rhodium interstitial in amorphous HfAl2O5, charge +1, mean over cells' lowest sites
functional: DFT (r2SCAN)
remark: this method missed its lab check; a learned potential made the glass
distance from Rh to its nearest atom: 2.05 Å

rhodium interstitial in amorphous Al3O3N, charge -1, mean over cells' lowest sites
functional: DFT (r2SCAN)
remark: this method missed its lab check; a learned potential made the glass
distance from Rh to its nearest atom: 2.09 Å

cubic Ag in Fm-3m, no. 225, substitutional Rh (Ag site) at the 1/2⟨110⟩ dislocation of edge character, Burgers vector 1/2⟨110⟩, line along ⟨112⟩, glide plane (111), one defect per 9.9 Å of line
functional: DFT (PBEsol)
distance from Rh to its nearest atom (in the bulk): 2.83 Å
Löwdin charge of Rh (in the bulk): -0.33 e

rhodium interstitial in amorphous Zn2SiO4, charge +1, mean over cells' lowest sites
functional: DFT (r2SCAN)
remark: this method missed its lab check; a learned potential made the glass
distance from Rh to its nearest atom: 2.05 Å